Calculated properties

## 2H-SiC [P63mc], (10-10) surface, 16.0 Å film, hydrogen-capped
SCAN results
remark: doubtful: it includes the strain energy of another functional's geometry
surface energy referenced to the bulk and molecular H2: -0.011 J/m^2

## 4H-Ge(0001) surface, d_slab = 6.6 Å, hydrogen termination
r2SCAN+D3(BJ) results
surface energy referenced to the bulk and molecular H2: 0.383 J/m^2

## zinc-blende Si0.5Ge0.5(110) surface, d_slab = 9.8 Å, hydrogen termination
revTPSS results
remark: doubtful: it includes the strain energy of another functional's geometry
surface energy referenced to the bulk and molecular H2: 0.249 J/m^2